r2SCAN gives tetragonal MgCd4O5 [I-4] an equilibrium crystal shape (ECS) elongation of 1.01, an ECS flatness of 1, a proportion of the equilibrium particle surface occupied by the dominant facet type of 62 %, a Wulff-shape surface energy Σγ_hkl A_hkl/ΣA_hkl of 1.03 J m⁻², a formation energy E_f of 5 nm NPs of -1.377 eV/atom and an equilibrium crystal shape (ECS) sphericity Ψ of 0.914.

r2SCAN0 gives monoclinic CuMg15Si8O32 [C2/m] a theoretical band gap of 5.0 eV.

r2SCAN+rVV10 predicts that the (321) surface of Zr2Si [I4/mcm] has a surface energy γ of 2.5 J m⁻².

PBEsol gives the (001) surface of MgNiIn [Fddd] (no spin) a surface energy γ of 1.1 J m⁻².

r2SCAN+U gives GdCrO4 [I41/amd] a D_calc of 5.56 g/cc and an energy relative to the most stable decomposition products of -6 meV atom⁻¹.

r2SCAN+rVV10 predicts that orthorhombic Sc11Ir4In9 [Cmmm] has a D_calc of 7.78 g/cc, an energy relative to the most stable decomposition products of 2 meV atom⁻¹, a cohesive energy of 4.95 eV/atom and a total DOS at the Fermi energy of 0.45 per eV per atom.

r2SCAN predicts that the (114) face of orthorhombic Mg3Pd3Zn2 [Immm] has a surface energy γ of 1.1 J m⁻².

r2SCAN+U gives triclinic Sr16Cu7CrO28 [P1] a volume per atom of 14 A^3/atom.

r2SCAN gives Tl2Ru2O7 pyrochlore a volume per atom of 12 A^3/atom.

r2SCAN gives tetragonal Mn4Ni15Sb [P4/mmm] a modulus of elasticity in shear of 95 GPa and a Young's modulus E of 243 GPa.

r2SCAN gives the (110) face of cubic Ca3AlO [Pm-3m] a surface energy γ of 0.9 J m⁻².

r2SCAN predicts that the (001) face of tetragonal RbCu4S3 [P4/mmm] has a workfunction of 1.3 eV.

Experiment gives Ba2TiSi2O8 (P4bm) a shear modulus of 43.3 GPa (fresnoite, 298 K, isotropic average). r2SCAN gives fresnoite (Ba2TiSi2O8) a modulus of elasticity in shear of 41 GPa and a Young's modulus E of 106 GPa.

r2SCAN predicts that the (100) face of monoclinic SrCoRuO5 [C2/c] (on: cation) (remark: with the NH3 split) has a NH3 adsorption energy (ΔE_ads) at a cationic metal or metalloid center of -1.31 eV and a cation-site adsorption energy of H2O relative to that of NH3 of 0.44 eV.

r2SCAN gives CsCl-type YbMg a formation enthalpy of -0.1 eV/atom.

LDA gives Heusler MgPd2Sb (compare: mixture) a V_LDA of 16.32 A^3/atom and a LDA formation energy of -0.617 eV/atom.